{"compound": "clean TiN(100) slab", "system": "surface Ti atom (bonded to 5 N and H; 0.1 Å below the adsorbate-free surface's top heavy atom; one of 3 alike) beside the adsorbed product of the step SiH3(NSi2H6) → SiH3* + NSi2H6*, adsorption density 0.86 nm⁻²", "method": "r2SCAN ΔSCF on r2SCAN+rVV10 geometries", "remark": "its lab check passed, but had no case like this; the program warned about the relaxation's electronic state; the product may have lower forms", "core-level Ti 2p3/2 binding-energy shift (relative to the substrate's own line) [eV]": 0.04, "initial-state part of the Ti 2p3/2 shift (relative to the substrate's own line) [eV]": 0.07, "final-state (screening) part of the Ti 2p3/2 shift (relative to the substrate's own line) [eV]": -0.03}
{"compound": "hydroxylated anatase TiO2(001) surface (4.7 terminal OH/nm²)", "system": "Ti atom (in Br3Ti; bonded to 3 Br, and to 2 O of the surface) of the adsorbed product of the step O-H* + TiBr4 → O-TiBr3* + HBr, adsorption density 0.78 nm⁻²", "method": "HSE06 ΔSCF on r2SCAN+rVV10 geometries", "remark": "its lab check passed, but had no case like this; the real surface's full reconstruction is left out; the product may have lower forms; less sure for a transition metal in a compound", "core-level Ti 2p3/2 binding-energy shift (relative to the substrate's own line) [eV]": -0.74}